Calculated properties

Bi8Se3Te (space group P3m1)
functional: r²SCAN+D3(BJ)
E_form: -0.16 eV atom⁻¹

PbMgO3 (space group Pnma), 5 GPa
functional: GGA-PBEsol
volume per atom: 11.8 Å3/atom